Computed values

optB86b-vdW run on parallel GaSe bilayer along the AbbA BccB → AbbA CaaC sliding path, P⊥ = 8 GPa, sites bottom → top, anions uppercase (remark: not checked against measurements; sensitive to the choice of valence shells) finished: energy of a shear domain wall (Frenkel-Kontorova model) = 1.554 eV/nm, energy of a tensile domain wall (Frenkel-Kontorova model) = 2.500 eV/nm, width of a tensile domain wall (Frenkel-Kontorova model) = 2.82 nm